Compound & System & Method & Remark & Result \\
\hline
clean Mo(110) & Al atom (in C3H11AlN; bonded to 2 H and N, and to 3 Mo of the surface) of reacted AlH3(NMe3) (split into C3H11AlN (on Mo) and H (on Mo)), adsorbed at a surface density of 0.89 × 10¹⁴ per cm² & r2SCAN ΔSCF on r2SCAN+rVV10 geometries & not checked against measurements; other products may be lower & core-level Al 2p3/2 binding-energy shift (relative to Al bonded to 3 H and N in gaseous AlH3(NMe3), after adding the adsorbate-free surface's work function) -0.90 eV; initial-state part of the Al 2p3/2 shift (relative to Al bonded to 3 H and N in gaseous AlH3(NMe3), after adding the adsorbate-free surface's work function) 2.31 eV; final-state (screening) part of the Al 2p3/2 shift (relative to Al bonded to 3 H and N in gaseous AlH3(NMe3), after adding the adsorbate-free surface's work function) -3.21 eV \\
AlN(0001), with three F for every four top Al atoms & surface Al atom (bonded to F and 3 N; 1.7 Å below the adsorbate-free surface's top heavy atom; one of 2 alike) beside reacted InMe3 (split into C2H6In (on Al and F) and CH3 (on Al)), coverage 1.00 per nm² & r2SCAN ΔSCF on r2SCAN+rVV10 geometries & its lab check passed, but had no case like this; the slab has an unscreened polarization field; the slab's own field lowers the top's lines by roughly 0.55 eV against the substrate's; other products may be lower & aluminum 2p3/2 core-electron binding energy shift (ΔCEBE) from the same level in the substrate -0.51 eV; initial-state Al 2p3/2 chemical shift referenced to the substrate signal -0.94 eV \\
amorphous Al2O3 with 7.2 F per nm² & surface Al atom (bonded to F and 3 O, and to O of the adsorbate; 1.5 Å below the adsorbate-free surface's top heavy atom) beside intact adsorbed AlMe2(OiPr), coverage 0.90 per nm² & HSE06 ΔSCF on r2SCAN+rVV10 geometries & its lab check passed, but had no case like this; one small patch, and a learned potential made the glass; the surface is metastable, as it has a lower form; a bond of the surface opens & aluminum 2p3/2 core-electron binding energy shift (ΔCEBE) from the same level in the substrate 0.40 eV \\
HfO2(-111) (monoclinic, hydroxylated, 2.3 terminal OH nm⁻² + 2.3 bridging OH nm⁻²) & Al atom (bonded to C and 2 Cl, and to 2 O of the surface) of intact adsorbed AlMeCl2, adsorbed at a surface density of 0.76 × 10¹⁴ per cm² & PBEsol ΔSCF on r2SCAN+rVV10 geometries & not checked against measurements; a bond of the surface opens & core-level Al 2p3/2 binding-energy shift (relative to Al bonded to C and 2 Cl in gaseous AlMeCl2) -2.58 eV \\
β-Si3N4(10-10) (4.5 NH2/nm², 4.5 NH/nm²) & Al atom (bonded to 3 C, and to N of the surface) of intact adsorbed AlMe3, adsorbed at a surface density of 0.76 × 10¹⁴ per cm² & PBEsol ΔSCF on r2SCAN+rVV10 geometries & not checked against measurements & aluminum 2p3/2 core-electron binding energy shift (ΔCEBE) from Al bonded to 3 C in an isolated Al(CH₃)₃ molecule -2.87 eV \\
bare GaN(10-10) & Al atom (in AlCl2; bonded to 2 Cl, and to 2 N and Ga of the surface) of reacted AlCl3 (split into AlCl2 (on Ga and N) and Cl (on Ga)), coverage 1.01 per nm² & HSE06 ΔSCF on r2SCAN+rVV10 geometries & not checked against measurements; other products may be lower & Al 2p3/2 binding energy shift relative to Al bonded to 3 Cl in gas-phase AlCl3 -2.96 eV \\
clean Ag(111) & Al atom (in C2H6Al; bonded to 2 C, and to 3 Ag of the surface) of the adsorbed product of the step AlMe3 → AlMe2* + Me*, adsorbed at a surface density of 0.87 × 10¹⁴ per cm² & r2SCAN ΔSCF on r2SCAN+rVV10 geometries & not checked against measurements; the product may have lower forms & core-level Al 2p3/2 binding-energy shift (relative to Al bonded to 3 C in gaseous AlMe3, after adding the adsorbate-free surface's work function) -2.16 eV; initial-state part of the Al 2p3/2 shift (relative to Al bonded to 3 C in gaseous AlMe3, after adding the adsorbate-free surface's work function) 1.08 eV; final-state (screening) part of the Al 2p3/2 shift (relative to Al bonded to 3 C in gaseous AlMe3, after adding the adsorbate-free surface's work function) -3.24 eV \\